Computed values

According to HSE, a gold-on-gallium substitution (Au_{Ga}) in wurtzite gallium nitride (P6_3mc, #186) (charge -1, spin 1/2, about C3v symmetry, nucleus: Au with 4 N at 2.15 to 2.22 Å, part of the defect and with the most spin) (remark: transition-metal guests' couplings missed their lab check; the orbital term is left out, and may be large) has a smallest-magnitude principal value of the ¹⁹⁷Au hyperfine tensor of -63.1 MHz, an A(¹⁹⁷Au) principal value (second largest in magnitude) of -143 MHz, a ¹⁹⁷Au principal hyperfine coupling constant of largest magnitude of -143 MHz and a ¹⁹⁷Au isotropic hyperfine coupling from core spin polarization of -61.0 MHz.
At the HSE level, substitutional gold (Au_{C}) in cubic carbon (Fd-3m, #227) (charge +2, spin 1/2, about C3v symmetry, nucleus: Au with 7 C at 1.89 to 2.54 Å, part of the defect, 1.89 Å from the atom with the most spin) (remark: transition-metal guests' couplings missed their lab check; the orbital term is left out, and may be large) shows a smallest-magnitude principal value of the ¹⁹⁷Au hyperfine tensor of 38.7 MHz, an A(¹⁹⁷Au) principal value (second largest in magnitude) of -79.3 MHz, a ¹⁹⁷Au principal hyperfine coupling constant of largest magnitude of -79.3 MHz and a ¹⁹⁷Au isotropic hyperfine coupling from core spin polarization of -6.11 MHz.